Mg2HgSe3 (Cc) by hybrid DFT (HSE06) -> lattice constant a 7.373 Å, lattice constant b 12.77 Å, lattice constant c 7.396 Å, density 4.923 g/cm³, mean distance to the nearest neighbour 2.591 Å, β of the conventional cell 109.6 °
B5N4P (I-4) by DFT (r2SCAN) -> formation energy -0.77 eV/atom
V6MnIn (Pm-3), Ti substituting for Mn, 1 in 4 by DFT (PBEsol) -> density of states within about 0.4 eV of the Fermi level 1.078 states/eV per atom
(110)-oriented Mg8Pt2Ni surface (C2/m), 12.8 Å thick by DFT (PBEsol) -> work function 3.64 eV
(001)-oriented LaCoGe2 surface (Cmcm), 10.5 Å thick by DFT (PBEsol) -> surface energy 1.32 J/m2
HfSi2C3 (Imm2) by hybrid DFT (HSE06) -> computed widest gap near the Fermi level 1.226 eV, computed gap between filled and empty levels 1.226 eV
LaSc2Al3 (P4/mmm) by DFT (r2SCAN) -> density of states within about 0.2 eV of the Fermi level 0.487 states/eV per atom
UNi2Al3 (Cmmm), zirconium substituting for uranium, substitution level 1/6 by DFT (LDA) -> density of states within about 0.4 eV of the Fermi level 1.109 states/eV per atom, spin polarisation near the Fermi level 9.12 %, net spin moment of the cell 1.622 μB, largest spin moment on one atom 1.497 μB
Pd3PtCu4 (Im-3m) by RPA@r²SCAN -> formation energy -0.18 eV/atom
(11-20)-oriented KIrF6 surface (R-3m), 3.8 Å thick by DFT (LDA) -> magnetic moment 0.25 μB/atom
Mg7CuO8 (P4/mmm), neutral vacant magnesium site (site 2 of 4), 64-atom simulation cell by DFT (r2SCAN) -> density of states within about 0.4 eV of the Fermi level 0.141 states/eV per atom
Ba3Au4, (010)-oriented slab, around 12 angstroms thick, outermost gold swapped out for silver by hybrid DFT (HSE06) -> computed band gap 0.00 eV